Calculated properties

| compound | symmetry | case | functional | remark | substitutional energy [eV] |
|---|---|---|---|---|---|
| trigonal Ga3Al3PSb5 | #156 | zinc on the aluminum site (ZnAl) (site 2 of 3), 1 out of 9 | optB88-vdW | doubtful: it includes the strain energy of another functional's geometry | 0.80 |
| WMoSe2Te2 | P-6m2 | I substituting for Se, 1 in 8 | vdW-DF-cx | doubtful: it includes the strain energy of another functional's geometry | 1.32 |
| 4H-carborundum | - | bismuth on the silicon site (BiSi) (site 1 of 2), 1 out of 16 | GGA-PBE | doubtful: it includes the strain energy of another functional's geometry | 6.69 |
| monoclinic CaCH2O3Cl | #12 | scandium on the calcium site (ScCa), 1 out of 4 | SCAN | doubtful: it includes the strain energy of another functional's geometry | 0.82 |
| monoclinic Y2GeSiO7 | #8 | chlorine on the oxygen site (ClO) (site 5 of 5), 1 out of 21 | revPBE | doubtful: it includes the strain energy of another functional's geometry | 5.12 |
| Hf2ZrCN2 | P3m1 | Bi substituting for Hf (next to 3 C and 3 N), 1 in 8 | GGA-PBE | - | 6.77 |
| orthorhombic GaAlBAs3 | #20 | silicon on the boron site (SiB), 1 out of 4 | r²SCAN | doubtful: it includes the strain energy of another functional's geometry | 0.58 |
| tetragonal Cu2Sb (dicopper antimonide) | #129 | germanium on the antimony site (GeSb), 1 out of 8 | MACE-MPA-0 (machine-learned potential) | - | 0.20 |